Simulation summary

With hybrid DFT (HSE06), we obtain for MnGa2 [P4/mmm] (remark: doubtful) an atomic volume of 18 Å3/atom. Calculations on NiAuSn4 [P4/mmm] with DFT (PBEsol) yield an atomic volume of 22 Å3/atom. With DFT (PBEsol), we obtain for Ta3MoSi2 [Fmm2] an atomic volume of 15 Å3/atom. Calculations on Zr4W [P-1] with hybrid DFT (HSE06) yield an atomic volume of 22 Å3/atom.